Computed values

CdCoC4N4Se4 (space group I-4) was studied in PBEsol, where its density ρ equals 3.274 g/cm^3, its average nearest-neighbour interatomic distance equals 1.508 Å, its lattice parameter along the a axis equals 11.14 Å, its unit-cell edge length c equals 4.836 Å and its average nearest-neighbor distance at the 4-coordinate Cd site equals 2.655 Å.
Within PBEsol, Y6Ru4ZnCd (space group P4/mmm) (-0.75% uniaxial strain along [001]) is found to have a mean atomic volume of 20.4 A^3/atom.